DFT results

r2SCAN molecular dynamics predicts that the O PKA in aluminum oxide (corundum phase, 190 atoms, 0 K, one run, recoil atom 4-fold coordinated by Al, initial kinetic energy 35.7 eV, directed ≈3° from antiparallel to the vector to one coordinating atom, 45° from the vector to another and 60° from the c direction, along a line passing 1.0 Å from the O atom 4.5 Å in front) has a recoil atom kinetic energy after 28.14 fs of 6.71 eV, a recoil atom kinetic energy after 41.01 fs of 2.35 eV, a recoil atom kinetic energy after 62.95 fs of 1.20 eV, a recoil atom kinetic energy after 92.64 fs of 0.40 eV, a recoil atom kinetic energy after 140.79 fs of 0.62 eV and a recoil atom kinetic energy after 208.53 fs of 0.03 eV.

r2SCAN molecular dynamics gives the N PKA in silicon nitride (β-Si3N4, 182-atom supercell, T = 0 K, single 46.9 eV recoil event, site not on a 3-fold axis, coordinated by 3 Si, initial velocity ≈3° from directly toward one bonded atom, 3° from the vector to a bonded atom and 90° from [0001], Si lying 1.7 Å along and 0.1 Å off the recoil line) a recoil atom kinetic energy after 26.1 fs of 2.97 eV, a recoil atom kinetic energy after 38.65 fs of 0.39 eV, a recoil atom kinetic energy after 59.4 fs of 1.25 eV, a recoil atom kinetic energy after 86.71 fs of 0.14 eV, a recoil atom kinetic energy after 129.64 fs of 4.70 eV and a recoil atom kinetic energy after 195.66 fs of 0.59 eV.